First-principles data

At the r2SCAN meta-GGA level, C11b TaNi2 shows a superconducting Tc (mu* = 0.10) of 0.11 K and a superconducting Tc (mu* = 0.16) of 0.00 K.
At the r2SCAN meta-GGA level, CaNi3Ga2 (No. 191) shows a superconducting Tc (mu* = 0.10) of 0.00 K and a superconducting Tc (mu* = 0.16) of 0.00 K.
At the r2SCAN meta-GGA level, YRu2Al2B (No. 123) shows a superconducting Tc (mu* = 0.10) of 0.65 K and a superconducting Tc (mu* = 0.16) of 0.00 K.
According to r2SCAN meta-GGA, Nb3AsTe3 (No. 176) has a superconducting Tc (mu* = 0.10) of 0.00 K and a superconducting Tc (mu* = 0.16) of 0.00 K.
According to PBEsol+SOC, ω-Hf has a superconducting Tc (mu* = 0.10) of 0.66 K and a superconducting Tc (mu* = 0.16) of 0.11 K.
According to PBEsol+SOC, Pt5TlSi (P4/mmm) has a superconducting Tc (mu* = 0.10) of 0.28 K and a superconducting Tc (mu* = 0.16) of 0.00 K.
At the r2SCAN meta-GGA level, YPdIn (P-62m) shows a superconducting Tc (mu* = 0.10) of 5.2 K and a superconducting Tc (mu* = 0.16) of 2.8 K.
According to r2SCAN meta-GGA, SrNi3Ge2 (No. 194) has a superconducting Tc (mu* = 0.10) of 0.00 K and a superconducting Tc (mu* = 0.16) of 0.00 K.
According to r2SCAN meta-GGA, TiAl3-type Pd3In (No. 139) has a superconducting Tc (mu* = 0.10) of 0.00 K and a superconducting Tc (mu* = 0.16) of 0.00 K.
According to r2SCAN meta-GGA, ZrCuGeAs (No. 129) has a superconducting Tc (mu* = 0.10) of 0.00 K and a superconducting Tc (mu* = 0.16) of 0.00 K.
At the r2SCAN meta-GGA level, MgNiGe (No. 62) shows a superconducting Tc (mu* = 0.10) of 0.24 K and a superconducting Tc (mu* = 0.16) of 0.00 K.
According to r2SCAN meta-GGA, ScSn2 (No. 141) has a superconducting Tc (mu* = 0.10) of 1.9 K and a superconducting Tc (mu* = 0.16) of 0.60 K.
According to r2SCAN meta-GGA, Pt2Te3 (No. 166) has a superconducting Tc (mu* = 0.10) of 0.00 K and a superconducting Tc (mu* = 0.16) of 0.00 K.
At the PBEsol+SOC level, 1T-NiTe2 (No. 164) shows a superconducting Tc (mu* = 0.10) of 0.58 K and a superconducting Tc (mu* = 0.16) of 0.00 K.
At the r2SCAN meta-GGA level, ZrAl4C4 (No. 164) shows a superconducting Tc (mu* = 0.10) of 0.00 K and a superconducting Tc (mu* = 0.16) of 0.00 K.
At the DFT (PBEsol) level, Hf5Te4 (No. 87) shows a superconducting Tc (mu* = 0.10) of 0.41 K and a superconducting Tc (mu* = 0.16) of 0.00 K.